{"formula": "alpha-strontium phosphate", "case": "electrons in the conduction band", "xc": "HSE06 + SOC", "maximum power factor per unit relaxation time (PF/τ) at 300 K [×10¹⁰ W/(m K² s)]": 7.3, "maximum power factor per unit relaxation time (PF/τ) at 600 K [×10¹⁰ W/(m K² s)]": 21, "maximum power factor per unit relaxation time (PF/τ) at 900 K [×10¹⁰ W/(m K² s)]": 39}
{"formula": "CaAlB3O7", "sg": "Cmme", "case": "electrons", "xc": "HSE06 + SOC", "maximum power factor per unit relaxation time (PF/τ) at 300 K [×10¹⁰ W/(m K² s)]": 3.7, "maximum power factor per unit relaxation time (PF/τ) at 600 K [×10¹⁰ W/(m K² s)]": 10, "maximum power factor per unit relaxation time (PF/τ) at 900 K [×10¹⁰ W/(m K² s)]": 19}
{"formula": "Cu₂SiS₃", "sg": "Imm2", "case": "electrons in the conduction band", "xc": "r2SCAN + SOC", "remark": "The undoped crystal's own electrons and holes change the coefficient by 10 μV/K or more up to 10¹⁹ per cm³ at 600 K and up to 10²⁰ at 900 K, and the second set's often at heavier doping and lower temperature too. Those values hang on the gap, and on giving electrons and holes the same relaxation time. r2SCAN usually makes a gap too narrow. HSE06 gives these bands a gap of 1.14 eV", "maximum power factor per unit relaxation time (PF/τ) at 300 K [×10¹⁰ W/(m K² s)]": 10, "maximum power factor per unit relaxation time (PF/τ) at 600 K [×10¹⁰ W/(m K² s)]": 31, "maximum power factor per unit relaxation time (PF/τ) at 900 K [×10¹⁰ W/(m K² s)]": 56}
{"formula": "tin monoxide (SnO)", "sg": "Cmce", "case": "valence-band holes", "xc": "HSE06 + SOC", "maximum power factor per unit relaxation time (PF/τ) at 300 K [×10¹⁰ W/(m K² s)]": 16, "maximum power factor per unit relaxation time (PF/τ) at 600 K [×10¹⁰ W/(m K² s)]": 44, "maximum power factor per unit relaxation time (PF/τ) at 900 K [×10¹⁰ W/(m K² s)]": 75}
{"formula": "LiMg(NH₃)₂(BH₄)₃", "sg": "P6₃/m", "case": "electrons in the conduction band", "xc": "r2SCAN + SOC", "highest power factor normalised by the relaxation time at 300 K with a Seebeck coefficient of magnitude no less than 100 microvolts per K [×10¹⁰ W/(m K² s)]": 3.5}
{"formula": "scandium aluminate (ScAlO₃)", "sg": "R-3", "case": "valence-band holes", "xc": "r2SCAN + SOC", "maximum power factor per unit relaxation time (PF/τ) at 300 K [×10¹⁰ W/(m K² s)]": 32, "maximum power factor per unit relaxation time (PF/τ) at 600 K [×10¹⁰ W/(m K² s)]": 40, "maximum power factor per unit relaxation time (PF/τ) at 900 K [×10¹⁰ W/(m K² s)]": 42}
{"formula": "ScAuGe", "sg": "P63mc", "case": "holes", "xc": "HSE06 + SOC", "maximum power factor per unit relaxation time (PF/τ) at 300 K [×10¹⁰ W/(m K² s)]": 1.2, "maximum power factor per unit relaxation time (PF/τ) at 600 K [×10¹⁰ W/(m K² s)]": 3.7, "maximum power factor per unit relaxation time (PF/τ) at 900 K [×10¹⁰ W/(m K² s)]": 9.8}
{"formula": "BiScO₄", "sg": "Cmmm", "case": "electrons in the conduction band", "xc": "r2SCAN + SOC", "remark": "The undoped crystal's own electrons and holes change the coefficient by 10 μV/K or more up to 10¹⁸ per cm³ at 900 K, and the second set's often at heavier doping and lower temperature too. Those values hang on the gap, and on giving electrons and holes the same relaxation time. r2SCAN usually makes a gap too narrow. HSE06 gives these bands a gap of 1.80 eV", "highest power factor normalised by the relaxation time at 600 K with a Seebeck coefficient of magnitude no less than 100 microvolts per K [×10¹⁰ W/(m K² s)]": 5.9, "highest power factor normalised by the relaxation time at 900 K with a Seebeck coefficient of magnitude no less than 100 microvolts per K [×10¹⁰ W/(m K² s)]": 13}